Simulation summary

TaNbO2I4 in P1
functional: r²SCAN+D4
formation energy from the elements: -1.48 eV/atom

LaZnGa2AlP4O in R3m
functional: HSE06
formation energy from the elements: -1.15 eV/atom

Ba2Re2O9 in P4/nmm
functional: PBEsol
formation energy from the elements: -2.23 eV/atom

bismuth telluride (Bi2Te3) in Immm
functional: HSE06+D3
formation energy from the elements: -0.14 eV/atom
measured: Bi2Te3 (R-3m): formation enthalpy = -78.24 kJ/mol (298 K)

CaGe in Cmcm
functional: PBEsol
formation energy from the elements: -0.71 eV/atom

TaBS in P-3m1
functional: r2SCAN
formation energy from the elements: -1.02 eV/atom

YBiTeO6 in P2_12_12_1
functional: r2SCAN
formation energy from the elements: -2.03 eV/atom

Ca4ThIr in I4/m
functional: r2SCAN
formation energy from the elements: -0.26 eV/atom

Rb3LaMo2O8 in P2_1
functional: r²SCAN+U
formation energy from the elements: -2.35 eV/atom

ordered NiGe0.25Si0.75 in Pm
functional: r2SCAN
formation energy from the elements: -0.41 eV/atom

HgVO3 in P-1
functional: r2SCAN
formation energy from the elements: -1.88 eV/atom

Ag2ZnSiO4 in Pc
functional: r2SCAN
formation energy from the elements: -1.60 eV/atom

NiPtS2 in Pmmm
functional: r2SCAN
formation energy from the elements: -0.49 eV/atom

Ca2Pt3O8 in R-3m
functional: r2SCAN
formation energy from the elements: -1.54 eV/atom

BaMgO2 in P3121
functional: r2SCAN
formation energy from the elements: -2.81 eV/atom

Tl4TiSnO6 in P2_1/c
functional: r²SCAN+U
formation energy from the elements: -1.69 eV/atom

InAl3As4 in R3m
functional: r²SCAN+rVV10
formation energy from the elements: -0.53 eV/atom

W2MnB2 in Immm
functional: r2SCAN
formation energy from the elements: -0.38 eV/atom

Cs3AlCH2Te2 in Pbca
functional: r2SCAN
formation energy from the elements: -0.77 eV/atom

In2Sb3O10 in P-42_1m
functional: PBEsol
formation energy from the elements: -1.50 eV/atom

MgSb(AsF3)(BF4)2F3 in R3
functional: rev-vdW-DF2
formation energy from the elements: -2.73 eV/atom

WRh2 in Immm
functional: r2SCAN
formation energy from the elements: -0.18 eV/atom

rhombohedral aluminum carbide
functional: r2SCAN
formation energy from the elements: -0.22 eV/atom
measured: formation enthalpy = -51.55 kcal/mol (298 K)

Sc3BiSb2 in Immm
functional: r2SCAN
formation energy from the elements: -1.03 eV/atom